DFT results

Q: What does PET-OMAD-S (machine-learned potential) give for Li2PdH6 (Fm-3m)?
A: The longitudinal wave velocity of the polycrystalline aggregate is 4.110 km/s, the polycrystalline transverse sound velocity is 2.381 km/s and the Debye temperature ΘD from the average sound velocity is 394.5 K.

Q: What does LDA give for Li2BaSrP2 (Imm2)?
A: The longitudinal wave velocity of the polycrystalline aggregate is 5.113 km/s, the polycrystalline transverse sound velocity is 3.116 km/s and the Debye temperature ΘD from the average sound velocity is 362.4 K.

Task: estimate the MACE-MPA-0+D3(BJ) (machine-learned potential) result for K2LiSb (F-43m) (remark: doubtful: the cell is unstable against strain in DFT).
Answer: longitudinal wave velocity of the polycrystalline aggregate 3.449 km/s, polycrystalline transverse sound velocity 1.687 km/s and Debye temperature ΘD from the average sound velocity 186.7 K

Q: What does r2SCAN give for Mn2Ni3Cu (P4/mmm)?
A: The longitudinal wave velocity of the polycrystalline aggregate is 5.606 km/s, the polycrystalline transverse sound velocity is 3.053 km/s and the Debye temperature ΘD from the average sound velocity is 448.8 K.

Task: estimate the PBEsol result for Pd6AgAu3Sn2 (Cm).
Answer: longitudinal wave velocity of the polycrystalline aggregate 4.161 km/s, polycrystalline transverse sound velocity 1.908 km/s and Debye temperature ΘD from the average sound velocity 253.3 K

Task: estimate the MACE-MPA-0 (machine-learned potential) result for V6PdSb (Pm-3).
Answer: longitudinal wave velocity of the polycrystalline aggregate 5.240 km/s, polycrystalline transverse sound velocity 2.655 km/s and Debye temperature ΘD from the average sound velocity 364.3 K

Task: estimate the PBEsol result for Ca3InPd4 (Im-3m).
Answer: longitudinal wave velocity of the polycrystalline aggregate 3.872 km/s, polycrystalline transverse sound velocity 1.691 km/s and Debye temperature ΘD from the average sound velocity 211.5 K

Task: estimate the PET-OMat-S (machine-learned potential) result for beryllium peroxide (BeO2) (Pa-3).
Answer: longitudinal wave velocity of the polycrystalline aggregate 10.37 km/s, polycrystalline transverse sound velocity 5.824 km/s and Debye temperature ΘD from the average sound velocity 1022 K

Task: estimate the MACE-MPA-0 (machine-learned potential) result for ZrSn6 (Fm-3m).
Answer: longitudinal wave velocity of the polycrystalline aggregate 3.283 km/s, polycrystalline transverse sound velocity 1.130 km/s and Debye temperature ΘD from the average sound velocity 127.1 K

Q: What does PET-OMat-S+D3(BJ) (machine-learned potential) give for LiTlC (F-43m)?
A: The longitudinal wave velocity of the polycrystalline aggregate is 4.364 km/s, the polycrystalline transverse sound velocity is 2.619 km/s and the Debye temperature ΘD from the average sound velocity is 358.3 K.

Q: What does PBEsol give for Hf5ScRu4Ga2 (I4/mmm)?
A: The longitudinal wave velocity of the polycrystalline aggregate is 4.632 km/s, the polycrystalline transverse sound velocity is 2.412 km/s and the Debye temperature ΘD from the average sound velocity is 313.3 K.

Task: estimate the rVV10 result for Tl4ICl3 (Cm).
Answer: longitudinal wave velocity of the polycrystalline aggregate 2.079 km/s, polycrystalline transverse sound velocity 0.970 km/s and Debye temperature ΘD from the average sound velocity 101.3 K

Task: estimate the EAM (force field) result for TaPtCu4 (F-43m).
Answer: longitudinal wave velocity of the polycrystalline aggregate 4.464 km/s, polycrystalline transverse sound velocity 2.206 km/s and Debye temperature ΘD from the average sound velocity 315.3 K

Task: estimate the PBEsol result for TiMoN (Imma).
Answer: longitudinal wave velocity of the polycrystalline aggregate 7.182 km/s, polycrystalline transverse sound velocity 3.896 km/s and Debye temperature ΘD from the average sound velocity 568.8 K

Q: What does LDA give for RbKNa4H6 (C2/m)?
A: The longitudinal wave velocity of the polycrystalline aggregate is 4.583 km/s, the polycrystalline transverse sound velocity is 2.757 km/s and the Debye temperature ΘD from the average sound velocity is 356.8 K.

Task: estimate the PET-MAD-S 1.6+D3(BJ) (machine-learned potential) result for LiNbIrGa (F-43m).
Answer: longitudinal wave velocity of the polycrystalline aggregate 5.241 km/s, polycrystalline transverse sound velocity 2.757 km/s and Debye temperature ΘD from the average sound velocity 378.4 K

Task: estimate the PET-OMat-S (machine-learned potential) result for RuIr7 (Fm-3m).
Answer: longitudinal wave velocity of the polycrystalline aggregate 5.441 km/s, polycrystalline transverse sound velocity 3.217 km/s and Debye temperature ΘD from the average sound velocity 436.1 K

Q: What does PBEsol give for AgInSn (P2/m)?
A: The longitudinal wave velocity of the polycrystalline aggregate is 3.226 km/s, the polycrystalline transverse sound velocity is 1.487 km/s and the Debye temperature ΘD from the average sound velocity is 176.8 K.

Q: What does SevenNet-l3i5 (machine-learned potential) give for Y3SiC (Pm-3m)?
A: The longitudinal wave velocity of the polycrystalline aggregate is 5.784 km/s, the polycrystalline transverse sound velocity is 3.334 km/s and the Debye temperature ΘD from the average sound velocity is 388.5 K.

Q: What does PBEsol give for Mo2Al3 (C2/m)?
A: The longitudinal wave velocity of the polycrystalline aggregate is 6.560 km/s, the polycrystalline transverse sound velocity is 3.413 km/s and the Debye temperature ΘD from the average sound velocity is 461.9 K.

Task: estimate the SevenNet-0 (machine-learned potential) result for Hf3TiN (Pm-3m).
Answer: longitudinal wave velocity of the polycrystalline aggregate 4.660 km/s, polycrystalline transverse sound velocity 2.105 km/s and Debye temperature ΘD from the average sound velocity 269.4 K

Q: What does PBEsol give for In3GaS2Te4 (P1)?
A: The longitudinal wave velocity of the polycrystalline aggregate is 2.715 km/s, the polycrystalline transverse sound velocity is 1.574 km/s and the Debye temperature ΘD from the average sound velocity is 164.6 K.

Task: estimate the PET-OMAD-S (machine-learned potential) result for IrCd2 (Fm-3m).
Answer: longitudinal wave velocity of the polycrystalline aggregate 3.500 km/s, polycrystalline transverse sound velocity 1.264 km/s and Debye temperature ΘD from the average sound velocity 155.8 K

Q: What does PBEsol give for TiZnSi (Cmcm)?
A: The longitudinal wave velocity of the polycrystalline aggregate is 6.072 km/s, the polycrystalline transverse sound velocity is 3.353 km/s and the Debye temperature ΘD from the average sound velocity is 455.3 K.

Task: estimate the r2SCAN result for Mg2Cd3SeS4 (Cm).
Answer: longitudinal wave velocity of the polycrystalline aggregate 4.553 km/s, polycrystalline transverse sound velocity 2.135 km/s and Debye temperature ΘD from the average sound velocity 244.9 K

Q: What does PBEsol give for CoPtNi2 (P4/mmm)?
A: The longitudinal wave velocity of the polycrystalline aggregate is 5.434 km/s, the polycrystalline transverse sound velocity is 2.930 km/s and the Debye temperature ΘD from the average sound velocity is 428.8 K.

Task: estimate the EAM (force field) result for PdAu7 (Fm-3m).
Answer: longitudinal wave velocity of the polycrystalline aggregate 3.382 km/s, polycrystalline transverse sound velocity 1.284 km/s and Debye temperature ΘD from the average sound velocity 169.7 K

Task: estimate the PBEsol result for Sr4Pd3PtAs4 (C2).
Answer: longitudinal wave velocity of the polycrystalline aggregate 4.181 km/s, polycrystalline transverse sound velocity 2.185 km/s and Debye temperature ΘD from the average sound velocity 257.1 K

Q: What does r2SCAN give for Sr2CdC3N6 (C2/m)?
A: The longitudinal wave velocity of the polycrystalline aggregate is 5.080 km/s, the polycrystalline transverse sound velocity is 2.067 km/s and the Debye temperature ΘD from the average sound velocity is 277.9 K.

Task: estimate the HSE06 result for TiOs2Ge (Fm-3m).
Answer: longitudinal wave velocity of the polycrystalline aggregate 5.759 km/s, polycrystalline transverse sound velocity 3.189 km/s and Debye temperature ΘD from the average sound velocity 439.5 K

Task: estimate the PET-OMAD-S (machine-learned potential) result for LaNiSb (F-43m).
Answer: longitudinal wave velocity of the polycrystalline aggregate 4.133 km/s, polycrystalline transverse sound velocity 2.152 km/s and Debye temperature ΘD from the average sound velocity 251.2 K

Q: What does PBEsol give for Ca2AgPtIn4 (Amm2)?
A: The longitudinal wave velocity of the polycrystalline aggregate is 3.744 km/s, the polycrystalline transverse sound velocity is 2.009 km/s and the Debye temperature ΘD from the average sound velocity is 235.9 K.